{"compound": "Ba-W co-doped m-ZrO2 (P21/c), 6.25 cat% Ba and 6.25 cat% W", "system": "fully relaxed Zr28Ba2W2O64 supercell, one special quasi-random structure", "method": "r2SCAN+rVV10", "monoclinic angle [°]": 97.4, "cell volume per cation [Å³]": 36.44}
{"compound": "amorphous InGaZnO_x (In/Ga/Zn molar ratio 2/1/2)", "system": "O atom (bonded to 2 In, 1 Ga and 1 Zn; 3.16 Å from the defect) at an O vacancy holding one H (charge +1; as H on metal; the missing O was bonded to 3 In and 1 Ga; nearest metals Ga at 1.9 Å, In at 2.2 Å, In at 2.4 Å, In at 2.5 Å and Ga at 3.4 Å)", "method": "LAK on r2SCAN geometries", "remark": "such values missed their lab check; a learned potential made the glass", "oxygen-17 quadrupolar coupling C_Q [MHz]": 2.66}
{"compound": "monoclinic indium gallium zinc oxide (InGaZnO4)", "space_group": "#10", "system": "Al_Zn-O_i associate, Ga and Zn ordered in rows, charge 0, spin 1/2, about C1 symmetry, nucleus: O with 2 Ga at 1.83 to 1.88 Å and 2 Zn at 2.05 to 2.25 Å, 2.49 Å from the atom with the most spin", "method": "HSE06", "remark": "this charge is never the stable one", "isotropic part of the ¹⁷O hyperfine tensor [MHz]": -18.8, "uniaxial hyperfine constant b of the oxygen-17 nucleus (A∥ = a + 2b) [MHz]": -4.46, "¹⁷O NQCC [MHz]": 4.13, "EFG asymmetry parameter η": 0.13, "local spin population from Voronoi analysis [electrons]": 0.025, "s contribution to the site's PAW-sphere spin magnetisation [electrons]": 0.002}
{"compound": "NH2/NH-terminated amorphous Si3N4 (4.3 NH2/nm², 4.3 NH/nm²)", "system": "reaction N-H* + MoF6 → N-MoF5* + HF at a full inhibitor layer of acetic acid (bound by AcOH + NH2* → C2H3O2* + NH3; 4.3 per nm²), 1.16 nm² slab cell, gas phase at 10 Pa", "method": "transition-state theory on rev-vdW-DF2//r2SCAN+rVV10", "remark": "not checked against measurements; its edge-sharing tetrahedra may be unusually reactive; one patch of a glass that a learned potential made; the slab has a lower form; with estimated vibrations", "Arrhenius activation energy of the reaction from the adsorbed state at 400 °C [eV]": 1.09, "common logarithm of the forward reaction rate coefficient (per second, from the adsorbed state) at 400 °C": 3.1, "log kb (base 10, backward reaction, s⁻¹) at 400 °C": 2.9, "−kB d ln k_des/d(1/T) of the gaseous product at 400 °C [eV]": 0.34, "log10 of the rate coefficient for desorption of the gaseous product in s⁻¹ at 400 °C": 13.0, "log10 of the reaction probability per impingement at T = 400 °C": -10.0}